r²SCAN gives an atomically thin sheet of PtSn2S4Se2 (ε_biax = -0.8% in plane) a valence band maximum below the vacuum level of 6.51 eV.
GGA-PBEsol gives monoclinic ordered Cd0.25Mg0.75Te (space group Cm) a transverse acoustic velocity vT in polycrystalline form of 1.645 km/s and a Debye temperature (elastic) of 170.8 K.
PET-OMat-S (machine-learned potential) gives tetragonal scandium magnesium bismuth antimonide (ScMgBiSb) (space group P4/nmm) a lowest ω_opt(Γ) (< 0 if imaginary) of 48.83 cm-1.
PET-OMat-S (machine-learned potential) predicts that tetragonal manganese silver germanide (MnAgGe) (space group I4/mmm) (remark: without LO-TO splitting) has an ω_max(Γ) of 219 cm-1.
PBE+D3 gives rhombohedral intermetallic PbSnBi2 (space group R3m) an average DOS within approximately ±0.2 eV of the Fermi level of 0.333 states/eV per atom and a Fermi velocity averaged over the Fermi surface of 3.439 10⁵ m/s.
PET-OMat-S (machine-learned potential) gives monoclinic intermetallic FeNi2ZnAl2 (space group Pm) (+2% uniaxial strain parallel to [001]) an E(ε) − E(0) of 2.101 meV/atom and a uniaxial tensile stress (negative in compression) of 2.797 GPa.
GGA-PBEsol predicts that orthorhombic tungsten titanium oxide (WTiO4) (space group Cmmm) (at 8 GPa) has a mean atomic volume of 10.4 Å³/atom.
GGA-PBEsol gives orthorhombic ordered SrZr0.25Ti0.75O3 (space group Pmmm) (+1% (010) biaxial strain, out-of-plane dimension fixed) a calculated band-gap energy of 1.97 eV.
GGA-PBEsol predicts that ReO3-type tungsten(VI) oxide (+1.5% (001) biaxial strain) has a crystal density of 6.849 g/cm^3, a mean distance to the closest neighbouring atom of 1.910 Å, a min. O–1NN distance of 1.894 Å, a first-shell O bond distance (max.) of 1.926 Å and a (001) out-of-plane strain of -0.203 %. When unstrained WO3 (P21/c) is measured, the density is 7.16 g/cm³ (crystalline, approximate).
PET-OMat-S (machine-learned potential) predicts that HfZr2NbO8 (space group P-4m2) has a bulk modulus of 166 GPa.
GGA-PBEsol predicts that trigonal TiMg4SiO8 (space group P3m1) (remark: without LO-TO splitting) has an ω_max(Γ) of 914 cm-1.
SevenNet-0 (machine-learned potential) gives hexagonal CSi5 (space group P-6m2) (-0.5% (0001) biaxial strain) a mean atomic volume of 16.2 Å³/atom.
r²SCAN predicts that NbFeSb (space group F-43m) (+6.75% shear strain between [001] and [110]) has a mean distance to the closest neighbouring atom of 2.485 Å, a min. Nb–1NN distance of 2.463 Å and a first-shell Nb bond distance (max.) of 2.672 Å.
MACE-MPA-0+D3(BJ) (machine-learned potential) predicts that WMoS3Se (space group P3m1) has a mean atomic volume of 18.4 Å³/atom.
DFT-LDA predicts that rhombohedral ordered Sn0.2Si0.8C (space group R3m) (+1% (10-10) biaxial strain) (remark: doubtful: the gap is so narrow that the bands may be inverted) has an orientationally averaged effective hole mass (harmonic average) of 0.588 m_e.
PET-OMAD-S (machine-learned potential) predicts that tetragonal tin lead sulfide (SnPbS2) (space group P4/nmm) has a mean atomic volume of 24.7 Å³/atom.